SnO2 in Pnma by r2SCAN meta-GGA -> hole mass (along b) 7.2 m_e, hole mass (along a) 7.3 m_e, hole mass (along c) 22 m_e
BaCu2Te2 in I4/mmm, tetragonal by r2SCAN+rVV10 -> hole mass (in the ab plane) 1.4 m_e, hole mass (along c) 0.19 m_e
Na2Tb2ZrSe6 in C2/m, monoclinic by r2SCAN+rVV10 -> hole mass (along b) 0.42 m_e, hole mass (along a) 0.48 m_e, hole mass (normal to the ab plane) 4.5 m_e
C10H16N10S2Zn in C2/c, monoclinic by r2SCAN+rVV10 -> hole mass (at 5° from c) 13 m_e, hole mass (along b) 20 m_e
KPd(SO4)2 in C2/m, monoclinic by r2SCAN meta-GGA -> hole mass (along b) 3.8 m_e, hole mass (along a) 10 m_e
LiGd(CN2)2 in P21/m by r2SCAN meta-GGA -> hole mass (at 9° from the normal to the bc plane) 0.70 m_e, hole mass (along b) 1.2 m_e, hole mass (at 9° from c) 3.5 m_e
AuPClF3 in Pnma by r2SCAN+rVV10 -> hole mass (along b) 0.52 m_e, hole mass (along c) 1.8 m_e
Rb2Mo3O9(SeO3) in P6_3, hexagonal by r2SCAN meta-GGA -> hole mass (in the ab plane) 34 m_e, hole mass (along c) 18 m_e